Simulation summary

[HSE06] Y2ZrO4F2 (P-3m1): calculated direct gap Eg^dir = 6.04 eV
[r2SCAN] PrOs2 (P63/mmc), (0001) surface: molecular N2 adsorption energy (DFT, r2SCAN) = -1.53 eV
[HSE06, as a correction to r2SCAN+rVV10] (010) Rb2UO2Cl4·2H2O surface (P-1, #2): ionisation energy calculated with HSE06 = 8.09 eV
[r2SCAN] CdNb3 (P4/nmm, #129): volume per atom = 18.8 Å³/atom
[RPBE] (112) IrNiLaAs2 surface (P4/nmm, #129): RPBE molecular adsorption energy of CO2 = -0.74 eV
[r2SCAN for the defects, against the other code's G0W0 band edges] Sc2DyK3O6 (P63/mcm, #193): Fermi-level limit for hole doping measured upward from the one-shot GW valence band top = 1.05 eV, depth of the n-type pinning level below the G₀W₀ quasiparticle CBM = 1.82 eV
[r2SCAN+rVV10] Al2Zn3GeSe8 (P-4, #81): formation enthalpy = -0.78 eV atom⁻¹
[r2SCAN] Ta2O5 (Pnma): modulus of rigidity (G) = 44 GPa, elastic modulus = 117 GPa; vs experiment: Ta2O5 (phase not stated): shear modulus 58 GPa (effective C44 of textured sputtered film, surface acoustic waves), Young's modulus 133 GPa (film, dual ion beam sputtered)
[r2SCAN] Tl2Si2O7 (C2/m, #12): magnetization M = 0.00 μ_B/atom
[HSE06] AlNi2Hf2Sb (I-42d, #122): calculated electronic band gap = 0.65 eV
[r2SCAN] Cu3PSe2S2 (P-421m, #113): magnetization M = 0.00 μ_B/atom
[r2SCAN] (21-30) Fe3YSi2 surface (P6/mmm, #191): E_vac − EF = 3.59 eV